{"compound": "a-SiO2 (4.1 OH/nm²)", "system": "C atom (in a molecule with no bond to the surface; bonded to H, 2 C and Ru; one of 10 alike) of intact adsorbed RuCp2, coverage 0.69 per nm²", "method": "r2SCAN ΔSCF on r2SCAN+rVV10 geometries", "remark": "not checked against measurements; one small patch, and a learned potential made the glass; the surface is metastable, as it has a lower form", "core-level C 1s binding-energy shift (relative to C bonded to H, 2 C and Ru in gaseous RuCp2) [eV]": 0.20, "initial-state part of the C 1s shift (relative to C bonded to H, 2 C and Ru in gaseous RuCp2) [eV]": 0.79, "final-state (screening) part of the C 1s shift (relative to C bonded to H, 2 C and Ru in gaseous RuCp2) [eV]": -0.59}